Simulation summary

HSE06 hybrid DFT predicts that Ca4PbO5 [I4] has a calculated band gap of 3.47 eV.

HSE03 gives a (10-10) slab of CoPt (about 9 Å thick, with Pd for the outermost Pt) a calculated band gap of 0.00 eV.